La31Sr [Pm-3m, #221] by DFT-r2SCAN => volume 38.9 Å³ per atom
GeRhZr(101) slab [Pnma, #62] by DFT-r2SCAN (remark: on (101), O next to Zr, H to Rh and Zr) => barrier to splitting adsorbed H2O in r2SCAN 0.18 eV, energy of H2O's fragments side by side in r2SCAN -2.85 eV, transition-state energy for splitting H2O in r2SCAN -0.937 eV